DFT results

NbWSnS$_{6}$ in Cm, two-dimensional crystal, 2 layers thick by vdW-DF3-opt2 -> density of states within about 0.2 eV of the Fermi energy 0.391 states/eV per atom
Hf$_{3}$TaSe$_{8}$ in P2/m, two-dimensional crystal, 2 layers thick by r2SCAN+D3(BJ) -> energy of cleavage 0.39 J m-2
Cs$_{2}$MgSnTe$_{4}$ in I$\bar{4}$2m, (100) surface plane, 9.0 Å slab by DFT (r2SCAN) -> calculated E$_{gap}$ 1.90 eV
PdPtSb$_{2}$ in P$\bar{3}$m1, (10$\bar{1}$0) surface plane, 14.3 Å slab by rev-vdW-DF2 -> work function 4.65 eV
CoPt$_{8}$ in I4/mmm by DFT-PBEsol -> net spin moment 0.44 Bohr magnetons per atom
HfV$_{8}$W$_{3}$ in P3m1 by DFT (r2SCAN) -> density of states within about 0.4 eV of the Fermi energy 0.648 states/eV per atom
Ca$_{2}$Au$_{3}$Zn$_{4}$Al in P$\bar{4}$m2, neutral $\mathrm{Vac_{Zn}}$ (site 3 of 3), 30-atom host supercell by DFT-PBEsol -> density of states within about 0.4 eV of the Fermi energy 0.420 states/eV per atom
SnSi7Ge8 in P-42m, neutral Ge-on-Si antisite (site 4 of 4), 32-atom cell, from the pure elements by hybrid DFT (HSE06) (remark: doubtful: it includes the strain energy of another functional's geometry) -> formation enthalpy -0.01 eV
ScZnIn in P6$_{3}$mc, (11$\bar{2}$0) surface plane, 6.7 Å slab by HISS (remark: doubtful: it includes the strain energy of another functional's geometry) -> surface formation energy 1.38 J m-2
Y$_{3}$TaO$_{7}$ in P$\bar{1}$, $\mathrm{F_{O}}$ (site 4 of 7), site fraction 1/28 by DFT (r2SCAN) -> total magnetization of the cell 1 μB, largest atomic spin magnetic moment 0.185 μB
LaY$_{4}$ in R$\bar{3}$m, (0001) surface plane, 14.4 Å slab by hybrid DFT (HSE06) -> work function 3.25 eV
ZrTi$_{6}$Sn$_{4}$ in R$\bar{3}$m by DFT (LDA) -> density of states within about 0.4 eV of the Fermi energy 1.089 states/eV per atom
half-Heusler TbPtSb by PET-OMat-S (machine-learned potential) -> mean atomic volume 24.3 Å³/atom
Pt7Sn in Fm-3m, Ir substituting for Pt (next to 12 Pt), 1 in 28 by PET-OMat-S (machine-learned potential) -> substitutional energy 0.28 eV
Sr$_{2}$Zr$_{2}$Sb$_{2}$OF$_{2}$ in I4/mmm, (100) surface plane, 4.3 Å slab by DFT-PBEsol -> valence band maximum below the vacuum level 3.15 eV
KCrSeTe in R3m by DFT-PBEsol -> mean atomic volume 25.4 Å³/atom